formula; space group; system; method; remark; result
CoB; I41/amd; Fe substituting for Co, 1 in 16; r2SCAN; doubtful; net spin magnetization integrated over the cell 6.189 μ_B
TmPtSb; F-43m; Zr substituting for Tm, 1 in 8; PBEsol; -; "a-axis lattice constant 6.500 Å; mean dopant–neighbour distance over the 4 closest atoms 2.677 Å; per-atom volume change ΔV/V0 -0.978 %"
Fe2TlS2; I4/mmm; -; LDA; -; D(E) averaged from about 0.2 eV below to about 0.2 eV above EF 0.291 states/eV per atom
Bi2SeSCl2; Pmc21; -; r²SCAN+D3(BJ); -; me* 0.59 mₑ
TaSn2SSe5; P3m1, no. 156; neutral S on the Se site (site 2 of 5), periodic cell with 36 atoms; r²SCAN+rVV10; -; D(E) averaged from about 0.4 eV below to about 0.4 eV above EF 0.234 states/eV per atom
Ba2GaSn6; Fm-3m; (110) surface, 10.8 Å film; PET-OMAD-S (machine-learned potential); doubtful: the cell's symmetry or starting geometry may have kept it from a lower structure; surface formation energy 0.40 J/m^2
Sc4AgCu2Ga; R-3m; (10-10) surface, 4.0 Å film; r2SCAN; -; work function Φ 3.30 eV
TiNb3Ga2; -; (010)-oriented slab, ca. 13 Å thick, in the ordered crystal's own setting, outermost Ga sites occupied by Zn; HSE06; -; D(E) averaged from about 0.2 eV below to about 0.2 eV above EF 0.606 states/eV per atom